Gd12Al20O47S(001) surface in P1 by DFT (r2SCAN) => surface energy per unit area 1.64 J m-2